AuRhO2 [R-3m]
functional: r2SCAN+rVV10
magnetic moment: 0.00 μB/atom

magnesite (MgCO3) [R-3c]
functional: an optimally tuned hybrid (PBE-based)
theoretical excess of the least direct gap over the band gap, by the optimally tuned hybrid: 0.47 eV
tuned share of exact exchange at short range: 36.6 %
spread of the Wannier function that it's tuned on: 1.64 Å²

lithium tetrahydridoborate [F-43m]
functional: PBE
volume: 8.4 Å³/atom

NaOsO3 [Cmcm]
functional: r²SCAN
formation energy: -1.39 eV/atom

CsScTeS [Pnma]
functional: r²SCAN
formation energy: -1.70 eV/atom

LiLu2In [Fm-3m]
functional: r²SCAN
formation energy: -0.29 eV/atom

MgHfH6 [Pm-3]
functional: PBE
density: 6.36 g/cm³
energy above competing phases: 94 meV/atom
cohesive energy: 2.84 eV/atom

Mn2Hf2Ta2O11 [C2/m]
functional: PBE
formation energy: -2.71 eV/atom

Cu2TeS3 [Cc]
functional: HSE06
theoretical least direct gap: 1.90 eV

YAl(BO3)2 [R-3]
functional: r²SCAN
volume: 9.7 Å³/atom

KNiBr3 [P6_3/mmc], compare: mixture
functional: RPBE
volume in RPBE: 32.15 Å³ per atom
formation energy in RPBE: -0.907 eV per atom
largest moment on an atom in RPBE: 1.43 μB

Li2Ca2Cu3As3 [P6_3/mmc]
functional: r2SCAN+rVV10
density: 4.84 g/cm³
energy above competing phases: 0 meV/atom
cohesive energy: 3.73 eV/atom